formula	case	method	remark	core-level In 3d binding-energy shift (relative to its element's mean in the defect-free film) [eV]
glassy InGaZnO4	In atom (with a share of the trapped electrons; neighbours O at 2.11, 2.26, 2.26 and 2.30 Å; nearest metal Zn at 2.55 Å; 1.87 Å from the defect) at an O vacancy holding one H (charge -1; as H on metal; the missing O was bonded to 3 In and 1 Zn; nearest metals Zn at 1.6 Å, In at 1.9 Å, In at 2.4 Å, In at 2.4 Å and Ga at 3.5 Å)	r2SCAN ΔSCF	not checked against measurements; a learned potential made the glass; metals trap two of the electrons, and in HSE06 such forms are almost never as stable as charge +1; without the cell's charged background, about 0.2 eV higher per unit of positive charge	-0.47